Task: estimate the B3LYP-D4/C-PCM result for the oxidation of the Ge-Ge bond in the GeH2(OH)-GeH3 cluster (a model for germanium) by H2O2 in the presence of F⁻ in aqueous medium (3 more explicit waters, c(etchant) = 1 mol/L, etchant preassembled, oxidation in one step) (remark: this method missed its lab check; ωB97M-V's barriers for Ge and SiGe are far above those from measured etch rates).
Answer: free energy difference at 25 °C between the two points that fix the ωB97M-V barrier (upper minus lower) 118.8 kJ/mol

Task: estimate the PBEsol ΔSCF on r2SCAN+rVV10 geometries result for a surface O atom (bonded to H and Hf, and to Si of the adsorbate; 0.2 Å above the adsorbate-free surface's top heavy atom) beside intact adsorbed SiMe2Cl2 on OH-terminated m-HfO2(-111) (terminal OH: 2.3 nm⁻², bridging OH: 2.3 nm⁻²) (areal coverage of 0.76 per square nanometer) (remark: its lab check passed, but had no case like this; partly dissociated, with a bond stretched by over 18%; at best metastable, as a reacted form is lower).
Answer: O 1s core-level binding energy (CLBE, from the surface's pre-adsorption vacuum level, aligned to one measured peak) 537.93 eV and O 1s binding energy shift relative to the substrate peak 2.58 eV

Q: What does RPBE//rev-vdW-DF2 give for CH3CCH2N(CH3)CH3 adsorbed on Al-terminated Ni2Al3(10-11) (remark: the same calculation in rev-vdW-DF2 missed its lab check)?
A: The ΔEf (vs. CH4(g), NH3(g), H2(g)) is 5.04 eV.

Q: What does PBE0-D3(BJ)//ωB97X-D3(BJ) give for gaseous Ru(CH3N(CH3)NH)F4 (remark: the quartet is spin-contaminated, so the true gap may be twice this; spin-contaminated; a ground state's spin is unsure)?
A: The energy of the quartet relative to the doublet is 6.8 kJ/mol.